{"formula": "AgAuCdSiSe₄", "sg": "I-4, no. 82", "xc": "PBEsol", "remark": "without LO-TO splitting", "highest phonon wavenumber at q = 0 (without LO–TO splitting) [cm^-1]": 388}
{"formula": "Pb₂Al₂O₅", "sg": "Immm, no. 71", "xc": "r2SCAN", "mean atomic volume [A^3/atom]": 20.5}